Compound, Space group, Theory, Volume [A^3/atom]
YInScAlO₆, #146, DFT (PBE), 12